Computed values

InGaZnO4 (amorphous, low density, 5.53 g/cm³), O atom (neighbours Ga at 1.88 Å (which has 4 O), In at 2.12 Å (5 O), In at 2.18 Å (5 O); 2.89 Å from the defect) at an O vacancy (charge +2; the missing O was bonded to 3 In; nearest metals In at 2.3 Å, In at 2.4 Å, In at 3.0 Å, Ga at 3.5 Å and In at 3.6 Å) by HSE06 ΔSCF on r2SCAN geometries (remark: not checked against measurements; a learned potential made the glass; includes a lasting rearrangement of the glass; without the cell's charged background, about 0.2 eV higher per unit of positive charge) -> O 1s BE shift vs. mean O BE of the defect-free film -0.11 eV